Calculated properties

Formula  Case  Method  Average length of the bonds undergoing the stretching vibration [Å]
hydroxylated (101) face of α-cristobalite SiO2 with 4.9 OH nm⁻² present as single silanols  band of the O-H stretch of weakly hydrogen-bonded OH bonded to Si (the higher in wavenumber of 2 such; 2 modes per cell) at the reacting site before the step O-H* + HfCp2Me2 → O-Hf(C5H5)2Me* + CH4, 1.6 nm² per periodic cell  DFT-PBEsol  0.979